Simulation summary

When the transition state in the aqueous cleavage of the Si-Si bond of Si(SiH3)3-SiH3 (a cluster model of silicon) by HF with H3O⁺ (3 further explicit waters, etchant at 1 mol/L, its parts already together, direct path with no adduct; at this point: Si-F forms, Si-Si breaks and 3 H transfers) is calculated with ωB97M-V/SMD//B3LYP-D4, the Wiberg bond order between the central Si and the leaving Si is 0.15, the IAO net charge q(Si) of the central atom is 0.44 e, the leaving-silicon IAO charge is -0.13 e and the Wiberg bond index of the forming Si–F bond is 0.50.